KHgCl in Cmcm by r2SCAN meta-GGA → density 4.85 g/cm³, energy above competing phases 56 meV/atom, cohesive energy 2.31 eV/atom, states at Fermi level 0.07 per eV per atom
AcThBiTe in P4/mmm by DFT (PBEsol) → energy of formation -1.01 eV/atom
Pd2ZnSb in Fm-3m by anisotropic Eliashberg theory in PBEsol → superconducting temperature by anisotropic Eliashberg theory 2.3 K
GeBrCl in Pnma by r2SCAN+rVV10 → volume 26.6 Å³/atom
Li15Cu8Sn6 in R-3m by r2SCAN meta-GGA → width of the clear window above the lowest plasmon 0.00 eV, width of the hyperbolic range of photon energy 0.00 eV, chroma C* 46, lightness L* 79, redness a* 3, yellowness b* 46
K2C2O4·H2O in C2/c by r2SCAN+rVV10, at 0 K, by one route → spontaneous polarisation 0.0 μC/cm²
MgHfGe2Te6 in R3 by r2SCAN+rVV10 → net moment 0.00 μB/atom
NaAlBrCl3 in Cm by r2SCAN+rVV10 (remark: without LO-TO splitting) → top optical phonon 484 cm-1
La3Cu4P4O2 in I4/mmm by r2SCAN+rVV10 → net moment 0.00 μB/atom
LaBiS3 in Pnma by r2SCAN meta-GGA → volume 25.3 Å³/atom
TlFeSe2 in C2/m by r2SCAN+rVV10 → density-of-states mass of the electrons 4.11 mₑ, electron mass in the lightest direction 1.99 mₑ, electron mass in the heaviest direction 5.57 mₑ, electrons' distance to the next band at their edge 0.09 eV, density-of-states mass of the holes 2.18 mₑ, hole mass in the lightest direction 0.86 mₑ
NiSbAs in Cc by r2SCAN meta-GGA → density 6.92 g/cm³, energy above competing phases 142 meV/atom, cohesive energy 3.45 eV/atom
1T-tin diselenide in P-3m1 by r2SCAN+rVV10 → density-of-states mass of the electrons 1.26 mₑ, electron mass in the lightest direction 0.31 mₑ, electron mass in the heaviest direction 0.49 mₑ, electrons' distance to the next band at their edge 3.75 eV, density-of-states mass of the holes 4.92 mₑ, hole mass in the lightest direction 0.65 mₑ; vs observed: electron mass 2.9 m_e (trigonal, density-of-states)
Mg2RhPd in Fm-3m by DFT (PBEsol) → phonon-limited resistivity at 300 K along the best direction 3.85 μΩ cm, ratio of the highest to the lowest resistivity by direction 1.00, phonon-limited resistivity at 77 K by Ziman's formula 0.63 μΩ cm, rise of the phonon-limited resistivity with temperature at 300 K 0.36 % per K, Drude lifetime of the electrons at 300 K 41.1 fs, plasma energy in PBEsol 5.57 eV
MgTh2N2S2 in R-3m by r2SCAN meta-GGA → energy of formation -2.08 eV/atom
Cs2Nb3TcO12 in Pmn21 by r2SCAN meta-GGA → volume 15.9 Å³/atom